Computed values

When the bcc Mo(110)/S (3.6 atoms/nm²)/bcc Mo(110) interface (lower layer first, close-packed rows parallel) is calculated with r²SCAN (remark: an idealized interface), the mean Bader charge of the interlayer's S atoms is -1.06 e and the shortest S-Mo distance is 2.43 Å.

We ran r²SCAN on the Ir/Ir via interface, fcc (111) on both sides, with 3.5 S atoms/nm² at the interface (bottom to top, close-packed rows parallel, leads twinned) (remark: an idealized interface) and found that its mean Bader charge of the interlayer's S atoms is -0.24 e and its shortest S-Ir distance is 2.29 Å.

When the fcc Rh(111) / 3.6 S atoms per nm² / fcc Rh(111) junction (listed from the bottom up, close-packed rows parallel, the two leads aligned) is calculated with r²SCAN (remark: an idealized interface), the mean Bader charge of the interlayer's S atoms is -0.34 e and the shortest S-Rh distance is 2.28 Å.